{"compound": "hydroxylated α-cristobalite SiO2(101) (single silanols, 4.9 OH/nm²)", "system": "band of the Mo-O stretch of O bonded to Mo and Si (mixed with the Si-O stretch of O bonded to Mo and Si; one mode per cell) at the reacting site before the step O-MoCl4* + AlEt3 → O-MoEtCl3* + AlEt2Cl (earlier: MoCl5 binds at O-H and loses Cl as HCl), simulation cell of 1.6 nm²", "method": "rev-vdW-DF2", "remark": "not checked against measurements", "IR intensity per cell with the field normal to the surface [km/mol]": 350}
{"compound": "ordered GeSe0.25S0.75", "space_group": "P-1", "system": "S-site C, ordered-alloy cell, site 2i, Ge coordination number 3, mean interatomic distance to these Ge atoms 2.43 Å", "method": "DD-RSH-CAM", "remark": "a further charge may be stable", "minimum stable charge q_min [e]": -2}